DFT results

In6Se7 [P21/m] | DFT (r2SCAN) | shear modulus 19 GPa | modulus of elasticity 50 GPa